- CaMg6Ga [Amm2]: r²SCAN size of the Ga NMR quadrupolar coupling CQ 26.7 MHz, highest ν_NQR(Ga) 14.0 MHz
- half-Heusler TiRhSb [F-43m]: GW (G₀W₀@r²SCAN) theoretical VBM–CBM gap 1.13 eV
- La3 Pd1 Pt2 Sn3 [#189]: r²SCAN Pt 5d orbital occupancy per atom 9.0, platinum 5d band centre (filled states only, Fermi level at zero) -3.56 eV, Sn 5s orbital occupancy per atom 1.4, tin 5s band centre (filled states only, Fermi level at zero) -7.69 eV, Sn 5p orbital occupancy per atom 2.7, tin 5p band centre (filled states only, Fermi level at zero) -2.86 eV
- β-LuAlB4: r²SCAN CIELAB lightness 74, CIE a* 3, b* (CIELAB color) 2, CIELAB chroma C* 4
- Ge1 Sm1 Ti1 [#129]: r²SCAN CIELAB lightness 74, CIE a* -2, b* (CIELAB color) 0.00, CIELAB chroma C* 2
- Al2 In1 Sc2 [#127]: r²SCAN Sc-3d N(EF) per eV per Sc atom 0.47, In-5s N(EF) per eV per In atom 0.018, In-5p N(EF) per eV per In atom 0.11, Al-3p N(EF) per eV per Al atom 0.20
- Al2 Hf3 N1 [#213]: r²SCAN nearest-neighbour Hf–N distance 2.28 Å, shortest Al–Al bond length 2.69 Å
- Cs1 Rb1 S2 Se1 Si1 [#12]: r²SCAN+rVV10 ⟨q_Bader⟩(Cs) 0.81 e, ⟨q_Bader⟩(Rb) 0.83 e, ⟨q_Bader⟩(Si) 2.56 e, ⟨q_Bader⟩(Se) -1.33 e, ⟨q_Bader⟩(S) -1.44 e
- In2 Ti1 [#65]: r²SCAN shortest In–In bond length 2.88 Å, nearest-neighbour Ti–In distance 2.97 Å
- Cr1 Rh7 [#225]: r²SCAN EFG Vzz (Cr) 0.00 ×10²¹ V/m²
- C5 Ca4 Co3 [#2]: r²SCAN band gap pressure coefficient 4.3 meV/GPa, theoretical band gap volume deformation potential -0.34 eV, theoretical dE_g^dir/d ln V 0.10 eV, d ln M/d ln V 1.20, bulk modulus under hydrostatic loading 80.3 GPa
- Ca1 In2 Y1 [#123]: r²SCAN shear modulus of elasticity 25.6 GPa, Young's modulus of elasticity 65.3 GPa, Poisson's ratio 0.28, crystallographic density Dx 5.45 g/cm³, bulk modulus under hydrostatic loading 48.4 GPa, universal anisotropy index (5G_V/GR + KV/KR − 6) 3.0
- Zr2InC MAX phase [#194]: r²SCAN abs. cross section per particle volume (small sphere in water, 400–700 nm) 15 μm²/μm³, abs. cross section per particle volume (small sphere in water, 700–1350 nm) 5.4 μm²/μm³
- Ag3 As2 Ba1 [#12]: r²SCAN average imaginary part of the interband relative permittivity (800–2500 nm) 9.9
- Al7 Pd2 Zr3 [#166]: r²SCAN Zr 4d orbital occupancy per atom 3.1, zirconium 4d band centre (filled states only, Fermi level at zero) -1.70 eV, Pd 4d orbital occupancy per atom 9.3, palladium 4d band centre (filled states only, Fermi level at zero) -4.06 eV, Al 3p orbital occupancy per atom 2.3, aluminum 3p band centre (filled states only, Fermi level at zero) -3.55 eV
- Eu1 Na1 P2 S6 [#2]: r²SCAN EFG Vzz (Na) 0.83 ×10²¹ V/m², ηQ(Na) 0.64, size of the Na NMR quadrupolar coupling CQ 2.08 MHz, highest ν_NQR(Na) 1.11 MHz
- Y2NiGa8 [P4/mmm]: r²SCAN Y 4d orbital occupancy per atom 2.5, yttrium 4d band centre (filled states only, Fermi level at zero) -2.90 eV, Ni 3d orbital occupancy per atom 8.8, nickel 3d band centre (filled states only, Fermi level at zero) -2.59 eV, Ga 4s orbital occupancy per atom 1.1, gallium 4s band centre (filled states only, Fermi level at zero) -6.45 eV
- Bi2 Ho1 I1 O4 [#123]: r²SCAN ⟨q_Bader⟩(Ho) 2.26 e, ⟨q_Bader⟩(Bi) 1.83 e, ⟨q_Bader⟩(O) -1.32 e, ⟨q_Bader⟩(I) -0.65 e
- Ca1 O5 Ti1 V1 [#15]: r²SCAN+U Ti magnetic moment 0.05 μB, V magnetic moment 0.70 μB
- LaOS [Cmce]: r²SCAN EFG Vzz (La) 7.06 ×10²¹ V/m², ηQ(La) 0.46, size of the La NMR quadrupolar coupling CQ 35.2 MHz, highest ν_NQR(La) 7.37 MHz, EFG Vzz (O) 0.85 ×10²¹ V/m², ηQ(O) 0.47
- Cl6 Cu2 K2 Tl1 [#2]: HSE theoretical VBM–CBM gap 0.00 eV
- Br3 Ho1 Sm1 [#12]: r²SCAN+rVV10 electron mass parallel to the b-axis 0.99 mₑ, electron effective mass me* along the c direction 1.6 mₑ, electron effective mass m* parallel to the reciprocal axis a* 10 mₑ
- Br4 Pb1 Zn1 [#141]: r²SCAN+rVV10 conduction-band effective mass 0.66 mₑ
- orthorhombic GeS2 [#43]: r²SCAN+rVV10 shifted to the HSE06 gap long-wavelength limit of the optical refractive index n∞ 2.26, optical permittivity ε_opt 5.10, index of refraction at 589 nm 2.36, optical anisotropy Δn in the long-wavelength limit 0.052, birefringence at 589 nm 0.065, Abbe number 17; vs measured: refractive index = 2.3 (orthorhombic, single crystal, greatest principal value, yellow light)